Computed values

tetragonal CaAuZn₂Ge [I4mm] / PBEsol / D(E) averaged from about 0.2 eV below to about 0.2 eV above EF 0.333 states/eV per atom
orthorhombic ZrRhGa [Pnma] / WC / D(E) averaged from about 0.4 eV below to about 0.4 eV above EF 0.617 states/eV per atom
orthorhombic YAuSnS₃ [Cmcm] / SCAN / calculated band gap Eg 1.0 eV
Cs2SiF2Br2Cl2 [Fmmm] / r²SCAN / CBM effective mass 0.60 m_e
rhombohedral Sc₄RuNi₂Zn [R3̄m] / r2SCAN+rVV10 / cell volume per atom 16 Å³/atom
trigonal RaAs₂O₆ [P3̄1m], +1.6% strain applied along the [11̄00] axis / SOGGA / elastic strain energy 1.810 meV per atom / tension-positive uniaxial stress 2.765 GPa
monoclinic InAl₃STe₅ [Cm] / LDA / CBM effective mass 0.30 m_e
Al4GaNP4 [Imm2], -2% uniaxial strain along [001] / GFN1-xTB (tight binding) / elastic strain energy 1.561 meV per atom / tension-positive uniaxial stress -1.245 GPa